reaction TiCpCl3* → TiCl3* + (Cp)* on Al-terminated Al3Ti(110) precovered with 5.0 C2H5 per nm², 1.4 nm² cell by rev-vdW-DF2 (remark: this method missed its lab check on clean surfaces' barriers; the program warned about an electronic state; the layer rearranges into a higher form than its reference, and a lower one may exist; a lower path, on which other bonds change too, may exist) => activation energy from the adsorbed reactant 3.76 eV, transition-state level on the energy profile, with the gas-phase reactant as zero 3.29 eV
the reaction Ru(cymene)(tmm)* → Ru(CH2C(CH)CH2)(cymene)* + H* on Ru(0001) precovered with 7.5 O per nm², 1.59 nm² cell, cymene: p-cymene, tmm: trimethylenemethane by rev-vdW-DF2 (remark: this method missed its lab check on clean surfaces' barriers) => activation energy from the adsorbed reactant 0.51 eV
reaction Ru(tmm)(CO)3* → Ru(CO)3* + tmm* on Al/Ru-terminated RuAl(110), tmm: trimethylenemethane by r2SCAN+rVV10//rev-vdW-DF2 (remark: the same calculation in rev-vdW-DF2 missed its lab check; a pose with a barely broken bond is lower; DFT didn't follow the whole path; the slab's lower magnetic state isn't used) => activation energy from the adsorbed reactant 0.12 eV
formation of surface-bound Mo(N(CH3)2)2 and N(CH3)2 fragments from adsorbed Mo(N(CH3)2)3 on the (110) face of Mo5Si3 terminated by Si atoms by optB88-vdW//rev-vdW-DF2 (remark: the same calculation in rev-vdW-DF2 missed its lab check) => activation energy from the adsorbed reactant 0.00 eV
reaction cyclo[CH(Si)CHCHCHCH]* → (Cp)* + Si* on Ni/Si-terminated NiSi(010) (axes b < a < c) by RPBE//rev-vdW-DF2 => activation energy from the adsorbed reactant 0.39 eV
reaction C6H6* → CHCHCHCHCHCH* on Rh(100) by optB88-vdW//rev-vdW-DF2 (remark: the same calculation in rev-vdW-DF2 missed its lab check) => activation energy from the adsorbed reactant 1.64 eV, transition-state level on the energy profile, with the gas-phase reactant as zero -1.12 eV
COH* → CO* + H* step on Al-terminated D0₂₃-ZrAl3(110) by rev-vdW-DF2 (remark: this method missed its lab check) => activation energy from the adsorbed reactant 0.52 eV
the reaction MoO(acac)* → Mo(acac)* + O* on Mo(110), acac: acetylacetonate by RPBE//rev-vdW-DF2 => activation energy from the adsorbed reactant 0.88 eV